compound; space group; system; method; remark; A(⁹¹Zr) principal value (smallest in magnitude) [MHz]; ⁹¹Zr principal hyperfine coupling constant of intermediate magnitude [MHz]; A(⁹¹Zr) principal value (largest in magnitude) [MHz]
monoclinic zirconia; P21/c, #14; magnesium–nitrogen complex (Mg_Zr–N_O), charge 0, spin 1/2, on the O site with 3 Zr at a mean 2.09 Å, about C1 symmetry, nucleus: Zr with 6 O at 2.11 to 2.22 Å and 1 N at 2.24 Å, 2.24 Å from the atom with the most spin; HSE06 hybrid DFT; "the isotropic part is numerically unsure by about 3 MHz; the isotropic part lacks core polarization"; 13.9; 14.8; 16.5